Compound; System; Functional; Remark; log10 θ_mol,eq (fractional, non-reactive) at 250 °C
amorphous HfO2 with 6.7 OH per nm², carrying the product of Ru(tmm)(CO)3 → Ru(tmm)(CO)2* + CO; H2 adsorbed, 1.19 nm² cell, gas at 10 Pa; transition-state theory on HSE06-D3(BJ)//r2SCAN+rVV10; "not checked against measurements; one patch of a glass that a learned potential made"; -7.1